Computed values

| compound | space group | system | theory | remark | result |
|---|---|---|---|---|---|
| amorphous In-Ga-Zn oxide (In:Ga:Zn = 2:1:2) | - | Ga atom (neighbours O at 1.82, 1.82, 1.90 and 1.95 Å; nearest metal Ga at 2.79 Å; 1.64 Å from the defect) at an O vacancy (charge +2; the missing O was bonded to 2 In, 1 Ga and 1 Zn; nearest metals Ga at 1.6 Å, Zn at 1.9 Å, In at 2.5 Å, In at 2.7 Å and In at 3.3 Å) | LAK ΔSCF on r2SCAN geometries | not checked against measurements; a learned potential made the glass; includes a lasting rearrangement of the glass; without the cell's charged background, about 0.2 eV higher per unit of positive charge | Ga 2p binding energy relative to the average for gallium in the defect-free film 0.58 eV |
| non-crystalline Ga-Zn oxide of metal composition Ga:Zn = 5:1 | - | Ga atom (neighbours O at 1.85, 1.88 and 1.89 Å; H at 1.56 Å; nearest metal Ga at 2.92 Å; 1.56 Å from the defect) at interstitial H (charge -1; as H on metal; nearest metals Ga at 1.6 Å, Ga at 2.6 Å, Ga at 2.7 Å, Ga at 2.8 Å and Zn at 2.9 Å) | r2SCAN ΔSCF | not checked against measurements; a learned potential made the glass; usually not the lowest form at this charge; without the cell's charged background, about 0.2 eV higher per unit of positive charge | Ga 2p binding energy relative to the average for gallium in the defect-free film 0.17 eV |
| beta-Ga2O3 | C2/m | Ga–Mg defect pair (Ga_i–Mg_Ga), charge 0, on the Ga site with 6 O at 1.94 to 2.08 Å, atom: Ga with 3 O at 1.79 to 1.94 Å, 1 Ga at 2.22 Å and 1 Mg at 2.56 Å, part of the defect | PBEsol ΔSCF on r2SCAN geometries | such values missed their lab check, which had only other elements | Ga 2p BE shift referenced to the mean over Ga sites in the pristine host -0.50 eV |
| Al2O3 on (0001)-oriented GaN | - | Ga atom (bonded to 1 H at 1.65 Å and 3 N at 1.93 to 1.95 Å; bonded to the added H; 0.9 Å into the GaN from the interface at the Ga face (0001) of GaN) at an O vacancy with added H (charge +1; 0.7 Å into the amorphous Al2O3 from the interface at the Ga face (0001) of GaN) in a stack | r2SCAN ΔSCF on HSE06 geometries | atoms' shifts narrowly missed their lab check; one small model of the interface; the glass has partly ordered | ΔE_B(Ga 2p) with respect to the mean E_B inside the GaN without the defect 0.47 eV |